First-principles data

Crystal	Symmetry	Theory	Relative total energy (P63mc phase taken as zero) [meV/atom]
BaPdO3	Pm-3m	MACE-MPA-0 (machine-learned potential)	160.5